Simulation summary

Ba12Ga3O4 [Im-3] by r²SCAN+rVV10 -> unscreened plasma energy of the conduction electrons 1.70 eV, solar-weighted absorptance of an optically thick sample 53 %, visible transmittance T_vis at a film thickness of 10 nm 45 %, average interband ε₂ between 800 and 2500 nm 23